DFT results

Formula & Symmetry & System & Theory & Remark & Result \\
\hline
rhombohedral InGaNSb & R3m, No. 160 & - & DFT-PBE & doubtful & average Fermi velocity 4.098 10⁵ m/s \\
Sc2TeSe & R-3m & on the lattice of Bi2TeSe & DFT-PBE & doubtful & average Fermi velocity 2.314 10⁵ m/s \\
tetragonal Pb₂Cd & I4/mmm, No. 139 & - & DFT-PBE & - & average Fermi velocity 10.50 10⁵ m/s \\
trigonal CrFeSeTe & P3m1, No. 156 & - & PW91 & - & average Fermi velocity 3.128 10⁵ m/s; maximum local spin moment 2.870 μ_B \\